First-principles data

- SnSi4C2Ge3 in Cm, neutral Si vacancy (site 3 of 4), 30-atom cell: GFN1-xTB (tight binding) DOS near E_F (about ±0.4 eV) 0.267 states/eV per atom